First-principles data

Calculations on trigonal ZrMoN2 (P3m1) with PET-OMat-S (machine-learned potential) yield a bulk elastic modulus of 264 GPa.

With MACE-MPA-0 (machine-learned potential), we obtain for orthorhombic LiZn2ScO4 (Aem2) a bulk elastic modulus of 103 GPa.

Calculations on hexagonal LaCu3Al2 (P6/mmm) with GGA-PBEsol yield a bulk elastic modulus of 100 GPa.

Calculations on orthorhombic MgNb2S4 (Imm2) (under 4 GPa) with GGA-PBEsol yield a bulk elastic modulus of 112 GPa.

Calculations on tetragonal Ba2Cd2AsSbF2 (P4mm) with GGA-PBEsol yield a bulk elastic modulus of 47 GPa.

Calculations on tetragonal Ni5Co2Sn (I4/mmm) with GGA-PBEsol yield a bulk elastic modulus of 204 GPa.

With PET-OMat-S (machine-learned potential), we obtain for FeAu2In2 (P-3m1) a bulk elastic modulus of 77 GPa.

With PET-OMat-S (machine-learned potential), we obtain for trigonal Rh2Ni (P-3m1) a bulk elastic modulus of 223 GPa.